MoTi3Hf2N6 (P-3m1, no. 164) | r2SCAN meta-GGA | volume 10.3 Å³/atom
sodium hydroselenide (C2, no. 5) | HSE06 hybrid DFT | calculated band gap 3.62 eV
PtPdSr2 (R3m, no. 160) | PET-MAD-S 1.6 (machine-learned potential) | lowest optical phonon at the zone centre (negative if imaginary) 74.71 cm⁻¹
2H-vanadium(IV) telluride, fixed MoTe2 cell | r2SCAN+rVV10 | net magnetic moment 0.33 μB/atom
potassium azide (R-3m, no. 166) | DFT (PBEsol) | lowest optical phonon at the zone centre (negative if imaginary) 127.8 cm⁻¹ | mean electronic relative permittivity 2.239 | long-wavelength refractive index (mean over directions) 1.496 | birefringence (extraordinary less ordinary index) 0.386; vs measured: KN3 (I4/mcm): electronic permittivity 2.3, size of the birefringence 0.14 (at 589 nm, approximate value)
rock salt zirconium(III) nitride, +3% strain applied along the [111] axis | AM05 | resistivity times mean free path, ρλ (in the basal plane) 6.898 10⁻¹⁶ Ω m² | resistivity times mean free path, ρλ (along c) 6.992 10⁻¹⁶ Ω m² | energy relative to the unstrained cell 10.36 meV/atom | uniaxial stress, positive in tension 9.806 GPa
AlB2PAs2 (Imm2) | r2SCAN meta-GGA | lattice constant a 3.520 Å | lattice constant b 10.56 Å | lattice constant c 5.096 Å | density 4.024 g/cm³ | mean distance to the nearest neighbour 2.075 Å | shortest distance from Al to its first shell of neighbours 2.308 Å
ScAg3As2O8 (C2/m), at 8 GPa | r2SCAN meta-GGA (remark: without LO-TO splitting) | highest zone-center phonon frequency 889 cm-1